Simulation summary

PBE0-D3(BJ) predicts that the gas-phase reaction SnMe(OH)3 → SnMe(OH)2 + OH (remark: not checked against measurements) has a bond dissociation enthalpy at 298 K of 370.7 kJ/mol and a reaction entropy at 298 K and 1 bar of 162 J/(mol K).
r2SCAN+rVV10 predicts that O* on clean Ru(0001) (adsorbate density 0.99 nm^-2) (remark: this method missed its lab check) has an adsorption energy (negative if bound) of -6.00 eV and an adsorption energy (against half a free O2 molecule) of -3.17 eV.
r2SCAN predicts that $\mathrm{Ni_{Al}}$ in nickel monoaluminide (NiAl) in Pm-3m, cubic has a relaxation volume (216-site supercell) of -3.0 Å³, a distance from the defect atom to the nearest Ni atom of 2.50 Å and a Bader charge of the Ni defect atom of -0.22 e.
r2SCAN+rVV10 gives a w-Al$_{0.67}$Sc$_{0.33}$N(0001) capacitor (Mo(110) electrodes, shorted, V = 0) (8 cation planes thick, ordered alloy with zigzag chains of the rarer cation, bcc Mo strained to fit the film, abrupt single-domain model, at the interface that the polarization points toward) (remark: not checked against measurements) a distance from the film's outermost cations to the electrode's first plane of 2.59 Å, a buckling of the electrode's first plane of 0.42 Å, a Bader charge of the nearer half of the electrode of -3.21 e/nm², a mean Bader charge of the film's outermost N of -2.21 e and a greatest height of the film's N beyond its outermost cations of -0.32 Å.